First-principles data

HSE06 predicts that Zr on Al's site next to Zr on Al's site in wurtzite AlN (space group P63mc) (charge +1, spin 1/2, about Cs symmetry, nucleus: Al with 4 N at 1.86 to 1.91 Å, 3.11 Å from the atom with the most spin) (remark: the isotropic part lacks core polarization) has an aluminum-27 A-tensor principal value closest to zero of 0.25 MHz, an aluminum-27 A-tensor principal value ranked second by magnitude of -8.64 MHz and a ²⁷Al principal hyperfine constant A_ii (largest in magnitude) of -8.64 MHz.